Simulation summary

With optB88-vdW//rev-vdW-DF2, we obtain for the reaction Ru(chd)* → Ru* + chd* on Ru(10-15) (chd: 1,3-cyclohexadiene) (remark: the same calculation in rev-vdW-DF2 missed its lab check) an activation barrier from the adsorbed reactant of 0.52 eV. With rev-vdW-DF2, we obtain for the reaction HCl* → Cl* + H* on Al/Ir-terminated IrAl(110) (remark: this method missed its lab check; the saddle is mainly another motion than the bond's breaking) an activation barrier from the adsorbed reactant of 0.05 eV and an energy of the transition state relative to the gas-phase reactant of -0.22 eV. Calculations on the reaction Ti(HN(CH3)2)N* → TiN* + HN(CH3)2* on N/Ti-terminated TiN(100) with r2SCAN+rVV10//rev-vdW-DF2 (remark: the same calculation in rev-vdW-DF2 missed its lab check) yield an activation barrier from the adsorbed reactant of 0.66 eV. With rev-vdW-DF2, we obtain for SiH$_3$F* dissociation into SiH$_2$F* and H* on the Si-terminated C49-TiSi$_2$(021) surface (a < c < b) (remark: this method missed its lab check) an activation barrier from the adsorbed reactant of 0.16 eV and an energy of the transition state relative to the gas-phase reactant of -0.21 eV. With optB88-vdW//rev-vdW-DF2, we obtain for the SiIOH* ⟶ SiOH* + I* dissociation on the mixed Ru/Si-terminated (110) facet of RuSi (CsCl type) (remark: the same calculation in rev-vdW-DF2 missed its lab check) an activation barrier from the adsorbed reactant of 0.10 eV. Calculations on the reaction H2* → 2 H* on Mo(110) precovered with 5.3 Cl per nm² (1.12 nm² cell) with rev-vdW-DF2 (remark: this method missed its lab check on clean surfaces' barriers) yield an activation barrier from the adsorbed reactant of 0.06 eV, a reverse activation barrier from the separately adsorbed products of 1.07 eV, an energy of the transition state relative to the gas-phase reactant of -0.08 eV and an energy of the transition state less that on the clean surface, both relative to the gas of 0.25 eV. With r2SCAN+rVV10//rev-vdW-DF2, we obtain for the reaction SiN(C(CH3)(NCH(CH3)2))(CH(CH3)2)* → iPr-amd* + Si* on Cu(111) (iPr-amd: N,N'-diisopropylacetamidinate) (remark: the same calculation in rev-vdW-DF2 missed its lab check) an activation barrier from the adsorbed reactant of 0.87 eV. Calculations on the reaction Ir(EtCp)(cod)* → Ir(EtCp)* + cod* on Ir(111) (cod: 1,5-cyclooctadiene) with RPBE//rev-vdW-DF2 (remark: DFT didn't follow the whole path; the reactant is unbound in this method, so this means little) yield an activation barrier from the adsorbed reactant of 2.43 eV. Calculations on the reaction Ni(CO)* → Ni* + CO* on Ni-terminated δ-Ni2Si(100) (axes b < a < c) with RPBE//rev-vdW-DF2 yield an activation barrier from the adsorbed reactant of 0.52 eV. With r2SCAN+rVV10//rev-vdW-DF2, we obtain for the reaction Rh(C2H4)2(Cp)* → Rh(C2H4)(Cp)* + C2H4* on Rh(111) (remark: the same calculation in rev-vdW-DF2 missed its lab check; a lower path, on which other bonds change too, may exist; the slab's lower magnetic state isn't used) an activation barrier from the adsorbed reactant of 1.58 eV and an energy of the transition state relative to the gas-phase reactant of -0.19 eV. Calculations on *BHCl → *BCl + *H over Ni(111) with RPBE//rev-vdW-DF2 yield an activation barrier from the adsorbed reactant of 0.07 eV. Calculations on N(CH$_3$)$_2$ ligand dissociation on Al/Rh-terminated RhAl(110) (Al(N(CH$_3$)$_2$)Cl* → AlCl* + N(CH$_3$)$_2$*) with optB88-vdW//rev-vdW-DF2 (remark: the same calculation in rev-vdW-DF2 missed its lab check) yield an activation barrier from the adsorbed reactant of 0.76 eV.